Computed values

## wurtzite aluminium nitride, Si(Al)-Ga(Al) associate, C1-symmetric defect with net charge +1
HSE06 at r2SCAN's lattice results
interatomic distance d_Si–N from the defect Si, averaged over 4 adjacent N atoms: 1.774 Å